{"formula": "BaNiS2 (barium nickel sulfide)", "sg": "I2_12_12_1", "xc": "HSE", "theoretical minimum direct band gap [eV]": 2.41, "density ρ [g cm⁻³]": 4.52, "measured": "BaNiS2 (tetragonal, P4/nmm): density = 4.94 g/cm³ (single crystal, directly measured density)"}
{"formula": "LuAgO2 (lutetium silver oxide)", "sg": "P6_3/mmc", "xc": "r²SCANh", "theoretical minimum direct band gap [eV]": 3.67, "density ρ [g cm⁻³]": 8.39}
{"formula": "KPdAlBr6 (potassium palladium aluminum bromide)", "sg": "P2_1/m", "xc": "HSE", "theoretical minimum direct band gap [eV]": 2.35}
{"formula": "KCrF5 (potassium chromium fluoride)", "sg": "Immm", "xc": "r²SCAN+U", "theoretical minimum direct band gap [eV]": 1.55}